Formula & Functional & non-dissociative binding energy [eV] & Barrier height for hydrogen transfer [eV] & Binding energy of the dissociated molecule [eV] & Energetic stabilisation on dissociation of the adsorbate [eV] \\
\hline
CF$_3$PH$_2$ adsorbed on a Ge–Ge dimer of the Si(100) surface under +2% strain & CCSD(T) embedded in MP2 & 0.639 & 0.599 & 2.22 & 1.58 \\
CH$_3$NH$_2$ bound to a mixed Ge–Si dimer on the silicon (100) surface at an applied strain of −1% & PySCF (PBE0-D3) & 1.29 & 0.933 & 1.97 & 0.687 \\
CH3SeH on a Ge–Ge dimer of Ge(100) at −3% strain & PySCF (PBE-D3) & 0.966 & 0.0299 & 2.26 & 1.30 \\
AsH3 on a Si–Ge dimer of Si(100) at −2% strain & CCSD(T) embedded in MP2 & 0.762 & 0.552 & 2.49 & 1.73 \\